Computed values

| Compound | System | Method | Remark | Result |
|---|---|---|---|---|
| half-monolayer (2×1) phase of O in triply coordinated sites on Mo(110) | C atom (bonded to H, O and 2 C) of intact adsorbed iPrOH, 0.89 nm⁻² coverage | RPBE ΔSCF on r2SCAN+rVV10 geometries | not checked against measurements | core-level C 1s binding-energy shift (relative to C bonded to H, O and 2 C in gaseous iPrOH, after adding the adsorbate-free surface's work function) -0.49 eV |
| bare CoSi2(111), ending in a Si-Co-Si trilayer | C atom (in C4CoO4; bonded to O and Co, and to Co and Si of the surface) of reacted Co2(CO)8 (split into 2 × C4CoO4 (on Co and Si)), coverage 0.91 per nm² | RPBE ΔSCF on r2SCAN+rVV10 geometries | not checked against measurements; other products may be lower | C 1s core-electron binding energy shift (ΔCEBE) from the C with bonded neighbours O and Co in Co<sub>2</sub>(CO)<sub>8</sub> vapour, once the pre-adsorption work function is added to the surface value -2.76 eV |
| cubic diamond (C) | O<sub>C</sub>–O<sub>C</sub>, charge -2, atom: C with 3 C at 1.45 to 1.47 Å, 2.2 Å from the defect | HSE06 ΔSCF on r2SCAN geometries | such values missed their lab check | C 1s core-level binding energy shift from the defect-free crystal -5.75 eV |
| Ru(0001) (clean surface) | C atom (bonded to H and 2 C, and to Ru of the surface; one of 2 alike) of intact adsorbed thiophene, 0.99 nm⁻² coverage | r2SCAN ΔSCF on r2SCAN+rVV10 geometries | not checked against measurements; at best metastable, as a reacted form is lower | core-level C 1s binding-energy shift (relative to C bonded to H and 2 C in gaseous thiophene, after adding the adsorbate-free surface's work function) -1.00 eV; initial-state part of the C 1s shift (relative to C bonded to H and 2 C in gaseous thiophene, after adding the adsorbate-free surface's work function) 2.04 eV; final-state (screening) part of the C 1s shift (relative to C bonded to H and 2 C in gaseous thiophene, after adding the adsorbate-free surface's work function) -3.04 eV |
| bare (110) face of RuAl | C atom (in C10H9Ru; bonded to H and 2 C, and to 2 Ru of the surface) of reacted RuCp2 (split into C10H9Ru (on Al and Ru) and H (on Ru)), 1.00 nm⁻² coverage | r2SCAN ΔSCF on r2SCAN+rVV10 geometries | not checked against measurements; other products may be lower | ΔBE(C 1s) vs. C bonded to H, 2 C and Ru in RuCp2(g) after adding Φ of the adsorbate-free surface -0.68 eV; initial-state part of the C 1s shift (relative to C bonded to H, 2 C and Ru in gaseous RuCp2, after adding the adsorbate-free surface's work function) 2.12 eV; final-state (screening) part of the C 1s shift (relative to C bonded to H, 2 C and Ru in gaseous RuCp2, after adding the adsorbate-free surface's work function) -2.80 eV |
| α-cristobalite SiO<sub>2</sub>(101) with 4.9 Q³ silanols/nm² | C atom (in C4H10AlO; bonded to 3 H and Al) of the adsorbed product of the step O-H* + AlMe2(OiPr) → O-AlMe(OiPr)* + CH4, 0.61 nm⁻² coverage | PBEsol ΔSCF on r2SCAN+rVV10 geometries | not checked against measurements; the product may have lower forms | shift in C 1s binding energy from that of C bonded to 3 H and Al in dimethylaluminum isopropoxide (DMAI) vapor -0.50 eV |
| bare Ir(111) | C atom (in CH3N; bonded to 3 H and N) of the adsorbed product of the step NMe2* → NMe* + CH3* (earlier: NMe2 is adsorbed alone), coverage 0.98 per nm² | RPBE ΔSCF on r2SCAN+rVV10 geometries | not checked against measurements; the product may have lower forms | core-level C 1s binding-energy shift (relative to C bonded to 3 H and N in gaseous HNMe2, after adding the adsorbate-free surface's work function) -0.97 eV |
| Cu(111) (clean surface) | C atom (bonded to H and 2 C; one of 2 alike) of intact adsorbed thiophene, 1.14 nm⁻² coverage | r2SCAN ΔSCF on r2SCAN+rVV10 geometries | not checked against measurements | core-level C 1s binding-energy shift (relative to C bonded to H and 2 C in gaseous thiophene, after adding the adsorbate-free surface's work function) -0.91 eV; initial-state part of the C 1s shift (relative to C bonded to H and 2 C in gaseous thiophene, after adding the adsorbate-free surface's work function) 1.84 eV; final-state (screening) part of the C 1s shift (relative to C bonded to H and 2 C in gaseous thiophene, after adding the adsorbate-free surface's work function) -2.75 eV |
| Al<sub>2</sub>O<sub>3</sub>(0001) (α phase, clean surface) | C atom (in C5H7O2; bonded to O and 2 C; one of 2 alike) of reacted acetylacetone (enol) (split into C5H7O2 (on Al) and H (on O)), 0.73 nm⁻² coverage | r2SCAN ΔSCF on r2SCAN+rVV10 geometries | not checked against measurements; other products may be lower; less sure, as electrons probably drifted into a level that the hole pulls down | ΔE<sub>b</sub>(C 1s) relative to the C site in an isolated Hacac molecule bonded to O and 2 C (non-H neighbors at 1.31, 1.38 and 1.49 Å) -0.34 eV; final-state (screening) part of the C 1s shift (relative to C bonded to O and 2 C in gaseous Hacac, 1.31, 1.38 and 1.49 Å from its heavy neighbours) -1.16 eV |
| 4H-SiC | P<sub>Si</sub>–V<sub>C</sub>, 4H polytype, charge -1, on the C site with 4 Si at 1.89 Å and the Si site with 4 C at 1.89 to 1.90 Å, atom: C with 1 P at 1.88 Å and 3 Si at 1.89 to 1.91 Å, 1.9 Å from the defect | HSE06 ΔSCF on r2SCAN geometries | such values missed their lab check | ΔE<sub>B</sub>(C 1s) relative to the same site in the perfect lattice 0.18 eV; C 1s XPS chemical shift vs. the mean of all carbon sites in the defect-free crystal 0.21 eV |
| clean a-InGaZnO<sub>4</sub> slab | C atom (bonded to 3 H and C; C-C 1.53 Å; 0.3 Å below the adsorbate-free surface's top heavy atom) of intact adsorbed GaEt3, 0.86 nm⁻² coverage | r2SCAN ΔSCF on r2SCAN+rVV10 geometries | not checked against measurements; one small patch, and a learned potential made the glass; partly dissociated, with a bond stretched by over 18%; at best metastable, as a reacted form is lower | ΔE<sub>B</sub>(C 1s) relative to C bound to 3 H and C in the free Ga(C2H5)3 molecule -0.03 eV; initial-state part of the C 1s shift (relative to C bonded to 3 H and C in gaseous GaEt3) 1.32 eV; final-state (screening) part of the C 1s shift (relative to C bonded to 3 H and C in gaseous GaEt3) -1.35 eV |
| (0001) face of wurtzite-structure ZnO after hydroxylation, carrying 5.6 OH bridges per nm² | C atom (in C6H18HfN3; bonded to 3 H and N; one of 6 alike) of the adsorbed product of the step O-H* + Hf(NMe2)4 → O-Hf(NMe2)3* + HNMe2, 0.92 nm⁻² coverage | r2SCAN ΔSCF on r2SCAN+rVV10 geometries | not checked against measurements; the slab has an unscreened polarization field; the product may have lower forms | shift of the carbon 1s binding energy from that of carbon bonded to 3 H and one N in tetrakis(dimethylamino)hafnium vapour -1.94 eV; initial-state component of the C 1s XPS chemical shift with respect to C bonded to 3 H and N in gaseous tetrakis(dimethylamido)hafnium -1.10 eV; C 1s BE shift, final-state part (ref. C bonded to 3 H and N in TDMAH gas) -0.84 eV |